Simulation summary

## Cd6ZnS2Se5 (space group R3m, #160), In replacing Cd (In_Cd) (site 1 of 6), site fraction 1/24
r2SCAN+D3(BJ)-ATM results
calculated widest band gap in the vicinity of the Fermi level: 0.926 eV
calculated energy separation between the highest filled and lowest empty states: 0.000 eV

## K2ScSbTe4 (space group P2/m, #10)
GGA-PBEsol results
mean atomic volume: 33.2 Å^3/atom

## AlB2-type TiB2 (space group P6/mmm), Lu substituting for Ti, 1 in 8
revTPSS results
N(E) within ~0.4 eV of EF: 0.136 states/eV per atom

## La2RuAlO6 (space group R-3)
GGA-PBEsol results
formation energy per atom: -2.77 eV atom⁻¹

## WPd2Ag intermetallic (space group P4/mmm, #123), (110) surface plane, 7.9-Å-thick slab
MS1 results
N(E) within ~0.2 eV of EF: 0.594 states/eV per atom

## MnCo3B2 (manganese cobalt boride) (space group Fmm2, #42), (110) surface plane, 5.4-Å-thick slab
PBEsol+DMFT results
maximum PM-phase persistent d-shell moment: 3.556 μB
largest instantaneous d-shell moment m_inst: 3.717 μB

## Y2PTe (space group R-3m), As substituting for P, 25% As
optB88-vdW results
N(E) within ~0.4 eV of EF: 0.363 states/eV per atom

## HfGe6C7 (space group Imm2)
PET-OMAD-S (machine-learned potential) results
elastic-constant Debye temperature TD: 545.0 K

## HfWO5 (hafnium tungsten oxide) (space group Pm, #6), neutral W monovacancy (V_W) (site 2 of 2), 28-atom cell, chemical potentials of the pure elements
BEEF-vdW results
remark: doubtful: it includes the strain energy of another functional's geometry
ΔEf: 14.90 eV

## NiAu3As8 (nickel gold arsenide) (space group R-3, #148)
rev-vdW-DF2 results
N(E) within ~0.4 eV of EF: 0.417 states/eV per atom

## TaNb5As2P4 (space group P1, #1), Ti replacing Ta (Ti_Ta), site fraction 1/4
optB88-vdW results
remark: doubtful: it includes the strain energy of another functional's geometry
energy of substitution: -0.29 eV

## La2Pt4AlGe3 (lanthanum platinum aluminum germanide) (space group P-4m2, #115), neutral Pt monovacancy (V_Pt) (site 2 of 3), 30-atom cell, chemical potentials of the pure elements
GGA-PBEsol results
ΔEf: 1.43 eV